{"compound": "TaNb2AsO10", "space_group": "P-4", "system": "on the lattice of TaNb2VO10", "method": "PBEsol", "remark": "doubtful", "hole mass (harmonic mean over directions) [m_e]": 2.721}
{"compound": "HfTa2NbO8", "space_group": "Imm2", "method": "r²SCAN", "formation energy [eV per atom]": -3.06}
{"compound": "VBrCl", "space_group": "Cm, monoclinic", "system": "at a pressure of 1.5 GPa", "method": "PBE+D3(BJ)", "volume [Å³ per atom]": 21.1}
{"compound": "PtZrSi", "space_group": "Pnma, orthorhombic", "method": "MACE-MPA-0 (machine-learned potential)", "remark": "without LO-TO splitting", "highest zone-center phonon [cm⁻¹]": 335}
{"compound": "ordered Hf0.25Zr0.75O2", "space_group": "I-42m, tetragonal", "system": "+0.5% [110] uniaxial strain", "method": "PET-OMat-S (machine-learned potential)", "energy relative to the unstrained cell [meV/atom]": 0.189, "uniaxial stress, positive in tension [GPa]": 1.073}
{"compound": "zirconium nitride (ZrN)", "space_group": "P63/mmc, hexagonal", "method": "PBEsol", "remark": "doubtful", "mean Fermi velocity [10⁵ m/s]": 4.810}
{"compound": "WSSe", "space_group": "P-3m1, trigonal", "method": "r²SCAN", "remark": "doubtful: it includes the strain energy of another functional's geometry", "formation energy [eV per atom]": -0.73}
{"compound": "VW3O8", "space_group": "C2/m, monoclinic", "method": "PW91", "density of states within about 0.4 eV of the Fermi level [states/eV per atom]": 0.441}